Calculated properties

1. Mg₃TeSe₂ (No. 9), (331̄)-oriented surface: r2SCAN+rVV10 specific surface energy 0.6 J/m2